Crystal & Symmetry & Method & Remark & PbSnS$_2$–PbSnTe$_2$ mixing energy (P4/mmm endmembers as reference) [meV atom⁻¹] \\
\hline
SnPbTeS & Pmmm & MS1 & doubtful: the cell and its end members may not have kept one structure & 76.60 \\